Br2 Ge1 I1 Rb1 (P4/mmm) / PBE+SOC / lowest Γ-point phonon frequency excluding acoustic modes (imaginary reported as negative) -92.61 cm⁻¹
O2 Rh1, 2D form, +1% biaxial strain in its plane / DFT-PBE (remark: without LO-TO splitting) / maximum zone-center phonon frequency (no LO-TO splitting) 514 cm⁻¹
Ge2 O6 Sn1 (C222) / DFT-PBEsol / calculated minimum direct band gap 2.340 eV
As5 Ga7 P1 Sb1 (R3m) / GFN1-xTB (tight binding) (remark: without LO-TO splitting) / maximum zone-center phonon frequency (no LO-TO splitting) 316 cm⁻¹